DFT results

Formula; Space group; Functional; Remark; Net moment [μB/atom]
Ti₂P₄O₁₃S; P1; r2SCAN+rVV10; -; 0.0
KTe₂; Imm2; r2SCAN+rVV10; -; 0.0
Sn₂Pb₂Sb₂Te; R3̄m; r2SCAN; -; 0.0
Zr7NbN8; Fm-3m; r2SCAN; -; 0.0
Li₅Ge₃; P6₃/mcm; r2SCAN; -; 0.0
Co₅Mn₃TaHfSb₅; R3m; r2SCAN; the magnetic order is undecided; 0.7
NiYbSi₂; Cmcm; r2SCAN; -; 0.0
TaHfN; P3m1; PBEsol; -; 0.0
Bi₂Pb₃Pd; P4/nmm; optB86b-vdW; -; 0.0
MoAlGe2; P42/mnm; r2SCAN; -; 0.0
Be₂ZnS₃; Fdd2; r2SCAN; -; 0.0
BaNaP; P6̄2m; r2SCAN+rVV10; -; 0.0
CuPN₂; R3̄m; r2SCAN; -; 0.0
BiScO4; Cmmm; r2SCAN+rVV10; -; 0.0
Cu₄S₅; R3m; r2SCAN+rVV10; -; 0.0
AlInAgLiSe₄; I4̄; HSE06+D3; -; 0.0